- RuRh3ZnAl3 (R-3m): r²SCAN shear modulus G 117 GPa, E-modulus 297 GPa
- orthorhombic LaCu₅Si₃ (No. 63): r²SCAN ρ 6.58 g/cc, cohesive energy Ec 4.51 eV atom⁻¹, density of states at the Fermi level 0.37 per eV per atom
- monoclinic Cs₃CuAg₂P₂ (No. 12): HSE06 calculated Eg^dir 2.07 eV
- monoclinic Cu₂PdF₆ (No. 14): r²SCAN formation energy -1.67 eV atom⁻¹
- W4CrGaB2 (I4/mcm), no spin: r²SCAN formation energy -0.18 eV atom⁻¹
- orthorhombic Cs₄Mn₃F₁₂ (No. 65): r²SCAN+U formation energy -3.00 eV atom⁻¹
- rhombohedral CaHfN₂ (No. 166): HSE06 calculated Eg^dir 2.34 eV, ρ 7.88 g/cc
- trigonal LaMg₅P₄ (No. 164): r²SCAN ρ 3.05 g/cc, energy relative to the most stable decomposition products 14 meV atom⁻¹, cohesive energy Ec 3.57 eV atom⁻¹, density of states at the Fermi level 0.15 per eV per atom